First-principles data

Within DFT (r2SCAN), Ti<sub>3</sub>AlCN in P-3m1 is found to have an incompressibility of 177 GPa. As measured, Ti3AlCN (MAX 312, P63/mmc) has a bulk modulus of 219 GPa (anvil cell compression).
Ba<sub>2</sub>Ag<sub>6</sub>ZnSn in R-3m was studied in DFT (r2SCAN), where its unscreened free-carrier plasma energy ħω_p equals 3.14 eV, its minimum unscreened ħω_p over polarizations equals 3.05 eV, its lowest plasmon energy equals 8.09 eV, its LSPR quality factor −ε′/ε″ (λ = 633 nm) equals 0.45, its solar absorptance of an opaque sample equals 39 % and its VLT (10 nm film) equals 33 %.
Within DFT (r2SCAN), Ba2In3Ga5 in P-4m2 is found to have a smallest gallium–gallium separation d<sub>min</sub> of 2.69 angstrom, a nearest-neighbour In–Ga distance of 2.72 angstrom, a smallest indium–indium separation d<sub>min</sub> of 2.89 angstrom and a nearest-neighbour Ba–Ga distance of 3.51 angstrom.
C<sub>12</sub>H<sub>7</sub>N<sub>2</sub>O<sub>7</sub>Pr in Cc was studied in r²SCAN+rVV10, where its average net Bader charge per Pr atom equals 2.34 e, its average net Bader charge per C atom equals 0.58 e, its average net Bader charge per O atom equals -1.28 e, its average net Bader charge per N atom equals -1.34 e and its average net Bader charge per H atom equals 0.34 e.
Within DFT (r2SCAN), Pt5CuSi in P4/mmm (remark: metallic, and in good metals electrons carry most of the heat) is found to have a Pugh's ratio B/G of 3.07, a compressional wave velocity of 4.43 km/s, a v<sub>t</sub> of 2.11 km/s, an average sound velocity of 2.37 km/s, a Debye temperature of 287 K and a minimum lattice thermal conductivity κ<sub>min</sub> of 0.79 W m-1 K-1.
K<sub>3</sub>Sm<sub>2</sub>ErS<sub>6</sub> in C2/m was studied in r²SCAN+rVV10, where its ⟨V<sub>Bader</sub>⟩(K) equals 20.7 Å3, its ⟨V<sub>Bader</sub>⟩(Sm) equals 17.8 Å3, its ⟨V<sub>Bader</sub>⟩(Er) equals 15.0 Å3 and its ⟨V<sub>Bader</sub>⟩(S) equals 33.3 Å3.
RhIr<sub>2</sub>Ga<sub>3</sub> in P4/mmm was studied in DFT (r2SCAN), where its D(E<sub>F</sub>) equals 0.27 per eV per atom.
Rh<sub>5</sub>Ir<sub>6</sub>Zn in Immm was studied in DFT (r2SCAN), where its atomic volume equals 13.9 Å³ per atom.
Within DFT (r2SCAN), La4Mg3 in I4/mmm is found to have a partial DOS of La 5d states at E<sub>F</sub> per eV and La atom of 1.18 and a partial DOS of La 4f states at E<sub>F</sub> per eV and La atom of 0.12.
Within DFT (r2SCAN), TlBi<sub>2</sub>ScO<sub>6</sub> in R3 is found to have a number of electrons in occupied 6s states per Tl atom of 0.8, a Tl 6s-band center vs. VBM (occupied states) of -5.73 eV, a number of electrons in occupied 6p states per Tl atom of 0.7, a Tl 6p-band center vs. VBM (occupied states) of -3.37 eV, a number of electrons in occupied 6s states per Bi atom of 1.7 and a Bi 6s-band center vs. VBM (occupied states) of -8.04 eV.
La<sub>6</sub>Ag<sub>3</sub>Au in P2<sub>1</sub>/m was studied in DFT (r2SCAN), where its intraband plasma frequency equals 1.81 eV, its r.m.s. Fermi speed equals 2.11 ×10⁵ m/s, its ρλ equals 34.3 ×10⁻¹⁶ Ω m², its lowest Drude plasma frequency equals 1.59 eV, its max. plasma freq. equals 2.01 eV and its ρλ product along the best axis equals 27.4 ×10⁻¹⁶ Ω m².
CaCuO<sub>2</sub> in P4/mmm was studied in r²SCAN+U, where its magnitude of the Cu quadrupole coupling constant equals 14.1 MHz, its frequency of the uppermost Cu NQR line equals 7.03 MHz, its main component V<sub>zz</sub> of the EFG tensor at O equals 11.3 ×10²¹ V/m², its EFG asymmetry (O) equals 0.38, its magnitude of the O quadrupole coupling constant equals 6.99 MHz and its frequency of the uppermost O NQR line equals 2.04 MHz.
La<sub>2</sub>Co<sub>2</sub>Br in P-6m2 was studied in DFT (r2SCAN), where its interband contribution to ε<sub>2</sub> at 0.5 eV equals 28, its interband contribution to ε<sub>2</sub> at 0.75 eV equals 19, its interband contribution to ε<sub>2</sub> at 1 eV equals 17, its interband contribution to ε<sub>2</sub> at 1.25 eV equals 17, its interband contribution to ε<sub>2</sub> at 1.5 eV equals 16 and its interband contribution to ε<sub>2</sub> at 2 eV equals 18.
AgNiSe<sub>3</sub> in C2/m was studied in DFT (r2SCAN), where its net magnetization equals 0.00 μB per atom.
Within DFT (r2SCAN), ScZrP in P-62m is found to have an optical reflectivity R at 450 nm of 40 %, an optical reflectivity R at 550 nm of 60 %, an optical reflectivity R at 633 nm of 60 % and an optical reflectivity R at 650 nm of 60 %.
Within DFT (r2SCAN), Rh<sub>3</sub>Zn<sub>5</sub> in Cmmm is found to have a ⟨V<sub>Bader</sub>⟩(Rh) of 16.8 Å3 and a ⟨V<sub>Bader</sub>⟩(Zn) of 11.3 Å3.
Within DFT (r2SCAN), LiGaMo2O8 in P-1 is found to have a formation energy relative to the convex hull of 0.0 meV atom⁻¹, a cohesive energy per atom of 5.36 eV/atom and a density of 4.21 g cm⁻³. When LiGaMo2O8 (phase not stated) is measured, the density is 4.13 g/cm³ (single crystal).
HfTaNiP in P2<sub>1</sub>/m was studied in DFT (r2SCAN), where its real part of the dielectric constant at a wavelength of 633 nm equals 5.0 and its ε″(633 nm) equals 18.
C7H6Cl2OS in P212121 was studied in r²SCAN+SOC, where its hole-band spin splitting equals 0.00 meV and its conduction-band spin splitting Δ<sub>c</sub> equals 0.00 meV.
Within hybrid DFT (HSE06), Li<sub>4</sub>FeSi<sub>2</sub>O<sub>7</sub> in Cc is found to have a calculated minimum direct energy gap of 3.92 eV.
Within r²SCAN+rVV10, AuBi<sub>2</sub>Se in R-3m is found to have a D(E<sub>F</sub>) of 0.46 per eV per atom.
Within r²SCAN+rVV10, Fr<sub>5</sub>PdO<sub>2</sub>Se in P4/mmm is found to have a D(E<sub>F</sub>) of 0.39 per eV per atom.
Within r²SCAN+rVV10, SrSn<sub>3</sub>Br<sub>8</sub> in R-3m is found to have a ⟨V<sub>Bader</sub>⟩(Sr) of 19.4 Å3, a ⟨V<sub>Bader</sub>⟩(Sn) of 23.8 Å3 and a ⟨V<sub>Bader</sub>⟩(Br) of 39.6 Å3.
Within DFT (r2SCAN), Ag<sub>2</sub>ZrAl in Fm-3m is found to have a C11 of 134 GPa, a C12 of 120 GPa and a C44 of 59.2 GPa.